Simulation summary

Compound; Space group; Method; Result
UMn5P3; Pnma; r2SCAN meta-GGA; "mean atoms-in-molecules (AIM) charge on U 1.46 e; mean atoms-in-molecules (AIM) charge on Mn 0.54 e; mean atoms-in-molecules (AIM) charge on P -1.38 e"
Sc2(SO4)3; R-3c; r2SCAN meta-GGA; "mean atoms-in-molecules (AIM) charge on Sc 2.25 e; mean atoms-in-molecules (AIM) charge on S 4.17 e; mean atoms-in-molecules (AIM) charge on O -1.42 e"
YRuRh2B; P4/mmm; r2SCAN meta-GGA; "mean atoms-in-molecules (AIM) charge on Y 1.73 e; mean atoms-in-molecules (AIM) charge on Ru -0.42 e; mean atoms-in-molecules (AIM) charge on Rh -0.57 e; mean atoms-in-molecules (AIM) charge on B -0.16 e"
BaIr2In3; Cmcm; r2SCAN meta-GGA; "mean atoms-in-molecules (AIM) charge on Ba 1.23 e; mean atoms-in-molecules (AIM) charge on Ir -1.12 e; mean atoms-in-molecules (AIM) charge on In 0.33 e"
Zr3Ru2Si4; C2/m; r2SCAN meta-GGA; "mean atoms-in-molecules (AIM) charge on Zr 1.57 e; mean atoms-in-molecules (AIM) charge on Ru -1.33 e; mean atoms-in-molecules (AIM) charge on Si -0.52 e"
C20H14N6PdS4; P-1; r2SCAN+rVV10; "mean atoms-in-molecules (AIM) charge on Pd 0.36 e; mean atoms-in-molecules (AIM) charge on C 0.31 e; mean atoms-in-molecules (AIM) charge on N -1.30 e; mean atoms-in-molecules (AIM) charge on H 0.12 e; mean atoms-in-molecules (AIM) charge on S -0.09 e"
Pd2HfSb; P4/mmm; r2SCAN meta-GGA; "mean atoms-in-molecules (AIM) charge on Pd -0.81 e; mean atoms-in-molecules (AIM) charge on Hf 1.78 e; mean atoms-in-molecules (AIM) charge on Sb -0.16 e"
MgAg4Ga2; I4/mmm; r2SCAN meta-GGA; "mean atoms-in-molecules (AIM) charge on Mg 1.53 e; mean atoms-in-molecules (AIM) charge on Ag -0.47 e; mean atoms-in-molecules (AIM) charge on Ga 0.18 e"
V2CoNiIr2Al2; P-4m2; r2SCAN meta-GGA; "mean atoms-in-molecules (AIM) charge on V 1.21 e; mean atoms-in-molecules (AIM) charge on Co -0.47 e; mean atoms-in-molecules (AIM) charge on Ni -0.55 e; mean atoms-in-molecules (AIM) charge on Ir -2.76 e; mean atoms-in-molecules (AIM) charge on Al 2.06 e"
ZrF4·3H2O; P-1; r2SCAN+rVV10; "mean atoms-in-molecules (AIM) charge on Zr 2.87 e; mean atoms-in-molecules (AIM) charge on O -1.27 e; mean atoms-in-molecules (AIM) charge on H 0.66 e; mean atoms-in-molecules (AIM) charge on F -0.76 e"
Sc4Ru2Cu; R-3m; r2SCAN meta-GGA; "mean atoms-in-molecules (AIM) charge on Sc 1.41 e; mean atoms-in-molecules (AIM) charge on Ru -2.36 e; mean atoms-in-molecules (AIM) charge on Cu -0.94 e"
Pu2Ir3Al; R-3m; r2SCAN meta-GGA; "mean atoms-in-molecules (AIM) charge on Pu 1.28 e; mean atoms-in-molecules (AIM) charge on Ir -1.52 e; mean atoms-in-molecules (AIM) charge on Al 2.00 e"
PdAuF6; P21/c; r2SCAN meta-GGA; "mean atoms-in-molecules (AIM) charge on Pd 1.86 e; mean atoms-in-molecules (AIM) charge on Au 1.38 e; mean atoms-in-molecules (AIM) charge on F -0.54 e"
Tb3WO6(BO3); P63; r2SCAN meta-GGA; "mean atoms-in-molecules (AIM) charge on Tb 2.27 e; mean atoms-in-molecules (AIM) charge on W 3.11 e; mean atoms-in-molecules (AIM) charge on B 2.40 e; mean atoms-in-molecules (AIM) charge on O -1.37 e"
ScZrFe; C2/m; r2SCAN meta-GGA; "mean atoms-in-molecules (AIM) charge on Sc 1.19 e; mean atoms-in-molecules (AIM) charge on Zr 0.53 e; mean atoms-in-molecules (AIM) charge on Fe -1.73 e"
C12H16O3S; P21; r2SCAN+rVV10; "mean atoms-in-molecules (AIM) charge on C 0.11 e; mean atoms-in-molecules (AIM) charge on H 0.06 e; mean atoms-in-molecules (AIM) charge on O -1.18 e; mean atoms-in-molecules (AIM) charge on S 1.31 e"